First-principles data

MgAuGa (F-43m) by SevenNet-l3i5 (machine-learned potential) → wavenumber of the lowest-lying optical phonon at the Brillouin zone centre (negative if imaginary) 114.8 cm-1